Simulation summary

When monoclinic Co$_2$Ni$_3$Al$_5$ [C2/m] is calculated with OFR2, the density of states within about 0.4 eV of the Fermi level is 0.590 states/eV per atom.

When Co$_{Ni}$ in orthorhombic NiSnSb [Pmn2$_1$] (substitution level 1/8) is calculated with DFT (PBEsol), the density of states within about 0.4 eV of the Fermi level is 0.404 states/eV per atom.

When Cd$_{Al}$ (next to 6 Ca and 3 Mg) in hexagonal CaMgAl [P-62m] (substitution level 1/9) is calculated with HSE06 hybrid DFT, the density of states within about 0.4 eV of the Fermi level is 0.528 states/eV per atom.

We ran r2SCAN+SOC on a vanadium-on-niobium substitution (site 3 of 3) in orthorhombic Ta$_7$Nb$_5$ [Cmmm] (substitution level 1/10) and found that its density of states within about 0.4 eV of the Fermi level is 1.343 states/eV per atom.

When Ge substituting for Al in ZrCo2Al [Fm-3m] (1 in 8) is calculated with DFT (PBEsol), the density of states within about 0.4 eV of the Fermi level is 0.578 states/eV per atom, the spin polarisation near the Fermi level is 32.91 %, the net spin moment of the cell is 8.868 μB and the largest spin moment on one atom is 0.672 μB.

When Au$_{Ga}$ in Cr$_2$GaC MAX phase (substitution level 1/8) is calculated with DFT (PBEsol), the density of states within about 0.4 eV of the Fermi level is 0.871 states/eV per atom, the net spin moment of the cell is 0.041 μB and the largest spin moment on one atom is 0.215 μB.

When Ga$_{Au}$ in tetragonal Au$_2$Cu [I4/mmm] (substitution level 1/18) is calculated with DFT (PBEsol), the density of states within about 0.4 eV of the Fermi level is 0.301 states/eV per atom.

We ran WC on P$_{Cu}$ in orthorhombic Sr$_2$CuO$_3$ [Immm] (substitution level 1/5) and found that its density of states within about 0.4 eV of the Fermi level is 0.123 states/eV per atom.